Simulation summary

We ran ωB97M-V/SMD//B3LYP-D4 with no outer waters on the aqueous [Y(C6H4O2)2(H2O)4]⁻ ion (square antiprismatic, singlet, ligand bound by 4 phenolic O; ligand, in any protonation state: catecholate) and found that its HOMO energy is -6.995 eV, its E(LUMO) (may correspond to a diffuse state) is 0.650 eV, its ΔG_solv (implicit solvent) is -334.1 kJ mol⁻¹ and its μ (center-of-mass origin) is 13.06 D. We ran rev-vdW-DF2//r2SCAN+rVV10 on the reaction NMe2* → MeN=CH2* + H* (ligand's decomposition on a metal; following HNMe2 → NMe2* + H) on bare W(110) surface (1.13 nm² cell) and found that its activation barrier is 0.50 eV and its reverse activation energy is 1.30 eV. We ran harmonic transition-state theory on r2SCAN+rVV10//rev-vdW-DF2 on the elementary step Si3H8* → SiH3SiH2SiH2* + H* on the Si termination of tetragonal WSi2(112) at 18.5 nm⁻² W precoverage (1.24 nm² cell) (remark: the same calculation in rev-vdW-DF2 missed its lab check on clean surfaces' barriers; an adsorbate has partly split; an adsorbed state may be short-lived; the layer is metastable; no saddle, as the path falls straight to the products; may be too fast, as any rise to the separated fragments isn't counted; a reactant or product has no intact minimum; further bonds break past the saddle) and found that its 300 °C reverse rate constant per site at unit coverages, log10(k/s⁻¹) is 11.3. When gaseous RhI (name: rhodium monoiodide) is calculated with binary-encounter-Bethe (BEB) theory on G0W0 levels//ωB97X-D3(BJ) (remark: not checked against measurements), the maximum total ionisation cross section by electron impact is 12.7 Å² and the electron energy at the ionization cross section maximum is 60 eV. When V_N in c-boron nitride (net spin 0 μB at charge +3 and 1 μB at charge +2) is calculated with HISS, the mass-weighted structural difference ΔQ = (Σ mi ΔR_i²)^½ between charge states +3 and +2 is 0.89 amu^½ Å and the maximum atomic displacement between charge states +3 and +2 is 0.13 angstrom. When an H atom (neighbours Ga at 1.81 Å (which has 4 O), In at 1.96 Å (5 O), In at 2.23 Å (5 O); nearest O at 2.44 and 2.49 Å) at an O vacancy holding one H (charge +1; as H on metal; the missing O was bonded to 3 In and 1 Ga; nearest metals Ga at 2.0 Å, In at 2.1 Å, In at 2.2 Å, In at 2.4 Å and In at 3.6 Å) in a-In-Ga-O (cation ratio In:Ga = 3:1) is calculated with LAK on r2SCAN geometries (remark: such values missed their lab check, which had only other elements; a learned potential made the glass), the ²H quadrupole coupling C_Q (eQV_zz/h) is -0.029 MHz and the EFG asymmetry parameter η is 0.88. We ran RPBE on rescaled r2SCAN geometries on an extra N atom in amorphous Ta50N32O18 (in one cell, at the highest saddle of the easiest endless path, with nearby atoms Ta 2.01, Ta 2.02, Ta 2.10 Å away, without zero-point energy) (remark: not checked against measurements; a cell of the glass isn't fully settled; the settled glass's own saddles weren't calculated, which makes the barrier unsure; exchange with the host's own atoms wasn't searched, and may be easier; for H in metallic glasses such barriers are mostly above the measured ones; a learned potential made the glass) and found that its energy barrier to permeation per permeating atom measured from gas-phase N2 is 0.54 eV. When bulk GaP (F-43m) in which S substitutes for 6.25% of the P (N_S = 1.5×10²¹ cm⁻³) (periodic array of neutral dopants, at the undoped r2SCAN lattice, no spin-orbit coupling) is calculated with LAK on r2SCAN geometries (remark: not checked against measurements), the impurity potential seen by electrons 0.03 eV from EC at a crystal momentum transfer of 1.15 Å⁻¹ (rms matrix element × V_cell) is 70 eV Å³. When the (N_O–Si_Hf) defect complex in hafnon (hafnium silicate) (charge 0, spin 1/2, about Cs symmetry, nucleus: O with 2 Si at 1.66 to 1.80 Å and 1 Hf at 2.48 Å, 2.64 Å from the atom with the most spin, mean of 2 alike) is calculated with HSE06, the p-orbital spin population in the atom's PAW sphere is 0.013 electrons. When the (Al_Hf–Y_Hf) defect complex in HZO (Pc) (polar orthorhombic phase, Hf and Zr in alternate (001) planes, charge -1, spin 1/2, about C1 symmetry, nucleus: O with 1 Zr at 2.06 Å, 1 Hf at 2.10 Å and 1 Y at 2.14 Å, 2.92 Å from the atom with the most spin) is calculated with HSE06 (remark: this charge is never the stable one), the ¹⁷O HFC principal value Aii (lowest in magnitude) is -0.47 MHz, the intermediate-magnitude principal value of the ¹⁷O hyperfine tensor is -0.57 MHz, the ¹⁷O HFC principal value Aii (greatest in magnitude) is -11.1 MHz and the core contribution to the ¹⁷O Fermi contact term is 2.79 MHz. We ran rev-vdW-DF2 on the band of the C-H stretch of CH bonded to three C (5 modes per cell) at the reacting site before the step C-H* + Hf(NMe2)4 → C-Hf(NMe2)3* + HNMe2 on hydrogen-terminated diamond (111) surface with one H on each surface C (0.9 nm² cell) and found that its ⟨d⟩ of the stretching bonds is 1.115 angstrom. When an O atom (bonded to 2 Hf at 2.14 to 2.30 Å and 2 Zr at 2.21 to 2.33 Å; 4.6 Å from the defect's centre; 2.3 Å into the orthorhombic Hf0.5Zr0.5O2 from the interface) at an O vacancy (charge 0; 1.9 Å into the amorphous SiO2 from the interface) in a stack of orthorhombic Hf0.5Zr0.5O2(100)/amorphous SiO2 stack is calculated with r2SCAN ΔSCF on HSE06 geometries (remark: atoms' shifts narrowly missed their lab check; one small model of the interface; the alloy is an ordered stand-in), the change in the same atom's O 1s binding energy on introducing the defect is 0.00 eV. We ran r2SCAN on an O atom (bonded to 2 Ga and 2 Zn; 3.46 Å from the defect) at an O vacancy with one H 3.9 Å away (charge -1; as H on metal; the missing O was bonded to 1 In, 2 Ga and 1 Zn; the metals nearest to the vacant site are Zn at 1.5 Å, Ga at 1.8 Å, Ga at 2.1 Å, Zn at 2.6 Å and In at 3.6 Å) in a-In–Ga–Zn–O with cation ratio In:Ga:Zn = 2:3:1 (remark: not checked against measurements; a learned potential made the glass; metals trap two of the electrons, and in HSE06 such forms are almost never as stable as charge +1; without the cell's charged background, about 0.2 eV higher per unit of positive charge; with the core hole its sign may differ) and found that its initial-state O 1s core-level binding energy shift relative to the O average in the defect-free film is -0.01 eV and its ΔEB(O 1s, initial state) with respect to the same site in the defect-free cell is 0.11 eV. When the aqueous reaction of HF2⁻ and NH4⁺ with Si(NH2)(OH)2-NH2 (a model cluster for Si3N4) that breaks the Si–N bond (3 further explicit waters, etchant at 1 mol/L, its parts already together, associative path) is calculated with r2SCAN-D4/SMD//B3LYP-D4 (remark: this method missed its lab check), the ΔG of the reactant complex vs. separated reactants (25 °C) is -11.8 kJ mol⁻¹, the Gibbs free energy of the first transition state (Si-F bond formation) relative to the separated reactants at 25 °C is 10.6 kJ mol⁻¹, the Gibbs free energy of the intermediate (adduct) relative to the separated reactants at 25 °C is -43.9 kJ mol⁻¹, the ΔG_TS2 relative to the free reactants (Si-N breaking, T = 25 °C) is -29.0 kJ mol⁻¹ and the Gibbs free energy of the product complex relative to the separated reactants at 25 °C is -56.9 kJ mol⁻¹. We ran RPBE//r2SCAN+rVV10 on the etch step (*N)3SiF + H(g) → (*N)2SiHF + *N• (H• breaking the Si-N back bond, from the Si side) on a-Si3N4 slab carrying 4.3 F and 4.3 NH per nm² of surface (at a site with one Si that starts bonded to F at 1.58, N at 1.73, N at 1.77 and N at 1.80 Å, whose 1.80 Å bond breaks, 1.16 nm² cell) (remark: not checked against measurements; its edge-sharing tetrahedra may be unusually reactive; one patch of a glass that a learned potential made; one site of one small amorphous model; the surface is metastable, as it has a lower form) and found that its E_rxn (product minus isolated reactants) is -0.63 eV. When AlH2Cl(ads) → AlH2(ads) + Cl(ads) on RuAl(110) with mixed Al/Ru termination is calculated with harmonic transition-state theory on optB88-vdW//rev-vdW-DF2 (remark: the same calculation in rev-vdW-DF2 missed its lab check on barriers), the log10 k_fwd (s⁻¹) at 200 °C is 1.8, the log10 k_fwd (s⁻¹) at 300 °C is 3.6, the log10 k_fwd (s⁻¹) at 400 °C is 4.9, the 300 °C reverse rate constant per site at unit coverages, log10(k/s⁻¹) is 10.9 and the log₁₀ of the surface reaction probability per collision from the gas phase at 300 °C is 0.0. We ran HSE06 on r2SCAN geometries on a Ga atom (bonded to 5 O; 2.53 Å from the defect) at interstitial H (charge +1; as a hydroxyl; nearest metals Ga at 2.5 Å, Ga at 2.6 Å, Ga at 2.6 Å, Ga at 3.1 Å and Ga at 3.2 Å) in a-In–Ga–Zn–O with cation ratio In:Ga:Zn = 1:4:1 (remark: such values missed their lab check; a learned potential made the glass) and found that its C_Q(⁷¹Ga) is 15.6 MHz. When the aqueous oxidation of the Si-P bond of Si(OH)3-PH2 (a cluster model of phosphorus-doped silicon) by HO2⁻ (3 further explicit waters, etchant at 1 mol/L, multistep oxidation) is calculated with ωB97M-V/C-PCM//B3LYP-D4 (remark: this method missed its lab check), the ΔG of the reactant complex vs. separated reactants (25 °C) is -26.4 kJ mol⁻¹, the Gibbs free energy of the first transition state (Si-O bond formation) relative to the separated reactants at 25 °C is 13.7 kJ mol⁻¹, the free energy of intermediate 1 (adduct) at 25 °C with respect to the separated reactants is -6.5 kJ mol⁻¹, the ΔG_TS2 relative to the free reactants (Si-P breaking, T = 25 °C) is 3.7 kJ mol⁻¹, the free energy of intermediate 2, with the bond cleaved and a new group on the centre, relative to the isolated reactants at 25 °C is -31.0 kJ mol⁻¹ and the free-energy level of the third transition state relative to the separated reactants, P-O bond making with O-O scission, 25 °C is 25.2 kJ mol⁻¹. We ran r2SCAN-D4/SMD//B3LYP-D4 on the aqueous reaction SiH(OH)2-NHSiH3 + H2PO4⁻ (Si–N scission, SiN_x cluster model) (3 further explicit waters, etchant at 1 mol/L, associative path) (remark: this method missed its lab check; ωB97M-V's Si-N barriers are far below those from measured etch rates) and found that its Δ‡G at 25 °C (greatest increase from the reactants or any preceding local minimum) is 56.4 kJ mol⁻¹ and its log10 of the Eyring rate constant per bond (s⁻¹) at 25 °C and 1 M etchant is 2.9. We ran TASK on a regular Si-Si bond with added H and OH near the interface of SiO2 on Si(001) (model 3) (1.6 Å into the Si from interface 1) (remark: one site in one model; a metastable level in HSE06; a lower structure may be missing; its rebonding leaves an atom further out short of a bond; its depth differs with its charge; the same calculation in HSE06 missed its lab check) and found that its defect level (+2/+1) above EV of silicon is 0.15 eV. We ran HSE06 on r2SCAN geometries on F_C at the Si core of the vacancy-type Frank partial in silicon carbide (P63mc) (4H polytype, Burgers vector 1/4[0001], line along ⟨11-20⟩, fault plane (0001), lowest core structure found, one defect per 12.3 Å of line) (remark: the same calculation in r2SCAN missed its lab check in Si) and found that its defect–dislocation binding energy at midgap EF, q = 0 at the core and q = +1 in the bulk, positive for attraction is 2.64 eV, its binding energy to the dislocation in charge state +1 (positive = attractive) is 2.63 eV, its binding energy to the dislocation in charge state 0 (positive = attractive) is 3.95 eV and its binding energy to the dislocation in charge state -1 (positive = attractive) is 4.86 eV. When a single Nb adatom at a densely packed step edge of V(110) is calculated with transition-state theory on PBEsol (remark: the same calculation in r2SCAN+rVV10 missed its lab check on barriers), the downhill hop rate across the step edge, per path, 25 °C is 1.5e-11 s⁻¹, the downhill hop rate across the step edge, per path, 100 °C is 6.8e-07 s⁻¹, the downhill hop rate across the step edge, per path, 250 °C is 0.14 s⁻¹ and the downhill hop rate across the step edge, per path, 400 °C is 130 s⁻¹. When a Hf atom (bonded to 6 O at 2.00 to 2.31 Å and 1 F at 2.66 Å; bonded to the added F; 3.1 Å into the amorphous HfO2 from the interface) at an O vacancy with added F (charge +1; 0.5 Å into the amorphous HfO2 from the interface) in a stack of Si(001) with an overlayer of HfO2 is calculated with HSE06 ΔSCF (remark: atoms' shifts narrowly missed their lab check; one small model of the interface; the frozen core made Hf's shifts 21% too large in test molecules), the Hf 4f chemical shift from the average binding energy in the bulk-like region of the amorphous HfO2 in the absence of the defect is 0.12 eV. When an O atom (bonded to 1 Ga and 3 Zn; 3.28 Å from the defect) at interstitial H (charge +1; as a hydroxyl; nearest metals Zn at 2.4 Å, Zn at 2.4 Å, Zn at 2.5 Å, In at 2.8 Å and Ga at 2.8 Å) in a-In–Ga–Zn–O with cation ratio In:Ga:Zn = 1:3:6 is calculated with LAK on r2SCAN geometries (remark: such values missed their lab check; a learned potential made the glass; includes a lasting rearrangement of the glass), the ¹⁷O quadrupole coupling constant (C_Q) is 2.57 MHz.